DFT results

m-hafnia, Zr-C pair (Zr_{Hf}–C_{O}), charge -1, spin 1/2, on the O site with 4 Hf at a mean 2.20 Å, about C1 symmetry, nucleus: O with 4 Hf at 2.15 to 2.23 Å, 2.68 Å from the atom with the most spin; r²SCAN on HSE06 geometries (remark: this charge is never the stable one; in a test radical the isotropic part was over 25% off the all-electron value); isotropic ¹⁷O hyperfine coupling a -13.8 MHz; axial ¹⁷O hyperfine coupling b (A∥ = a + 2b) -5.84 MHz